{"compound": "Li₈Th₃ZrTe₁₂", "space_group": "P2", "method": "r2SCAN", "density ρ [g cm⁻³]": 5.22, "energy relative to competing phases [meV atom⁻¹]": 23, "cohesive energy per atom [eV per atom]": 3.88}
{"compound": "NaLi₄CuAs₂", "space_group": "R3̄m", "method": "r2SCAN", "cell volume per atom [Å³/atom]": 18}
{"compound": "Ge₆Si₃P₄S₁₂", "space_group": "P4̄3m", "method": "r2SCAN", "formation energy from the elements [eV per atom]": -0.4}
{"compound": "AlAsO4", "space_group": "P-421m", "method": "HSE06", "calculated minimum direct band gap [eV]": 3.45}